## rhombohedral Ba₂IrCu [R3m, no. 160], +0.75% equibiaxial strain in (0001)
PET-OMAD-S (machine-learned potential) results
minimum optical phonon frequency ω_min at the Γ point (imaginary modes negative): 52.80 cm-1

## tetragonal ordered Mg₀.₂Zn₀.₈Se [I-4, no. 82]
DFT (r2SCAN) results
static dielectric constant: 8.9

## rhombohedral MnZrO₃ [R-3, no. 148]
optB88-vdW results
magnetic moment: 0.00 μ_B/atom

## Au3Sn6BiSb2 [C2/m], -1.5% uniaxial strain along [001]
hybrid DFT (HSE06) results
cell volume per atom: 25.9 Å3/atom